DFT results

Calculations on the (20-1) surface of monoclinic Pt<sub>4</sub>Ge<sub>2</sub>SiB (P2<sub>1</sub>) with DFT (PBEsol) yield a specific surface energy of 1.29 J m-2.
With r2SCAN meta-GGA, we obtain for the (01-11) surface of trigonal Y<sub>6</sub>Ni<sub>23</sub> (P3m1) a specific surface energy of 1.89 J m-2.
With r2SCAN meta-GGA, we obtain for the (12-1) surface of Zn2Sn3Ta2O13 (P-1) (remark: perhaps lowered by a distortion) a specific surface energy of 1.20 J m-2.
With r2SCAN meta-GGA, we obtain for the (01-12) surface of trigonal Cd<sub>4</sub>Ta<sub>2</sub>O<sub>9</sub> (P-3c1) a specific surface energy of 0.78 J m-2.